HSE06 on r²SCAN geometries gives substitutional Sb on the As site at the Ga-core undissociated 60° dislocation in gallium arsenide (space group F4̄3m, #216) (Burgers vector 1/2⟨110⟩, line along ⟨110⟩, glide plane (111), core structure: glide set, with a 5/7 ring and a single period, one defect per 16.0 Å of line) (remark: the same calculation in r2SCAN missed its lab check in Si) a binding energy to the dislocation (positive = attractive) at a Fermi level 0.17 eV above the VBM of 0.55 eV and a binding energy to the dislocation (positive = attractive) at a Fermi level 1.08 eV above the VBM of 0.55 eV.